NbSeSBr2 in Cm / SCAN (remark: doubtful: it includes the strain energy of another functional's geometry) / mixing energy relative to NbSe2Br2 and NbS2Br2 in the C2/m structure 4.973 meV atom⁻¹